Simulation summary

| Compound | Space group | Method | E_form [eV/atom] | experiment |
|---|---|---|---|---|
| Tc2MoSi | No. 225 | DFT (r2SCAN) | -0.31 | - |
| GeF2 | No. 62 | DFT (r2SCAN) | -2.17 | GeF2 (P212121): formation enthalpy = -157.35 kcal/mol (298 K) |